DFT results

Mn2As (space group P4/nmm) by MS-B86bl -> net moment 1.73 μB/atom
Fe3Pt6MnNi2 (space group C2/m, #12) by HSE (remark: not the ground state) -> net moment 1.58 μB/atom
RuCuBi2O6 (space group R3, #146), P = 6 GPa by PBEsol+SOC (remark: not the ground state) -> net moment 0.21 μB/atom
NbCo2 (space group Immm, #71) by r²SCAN+SOC -> net moment 0.79 μB/atom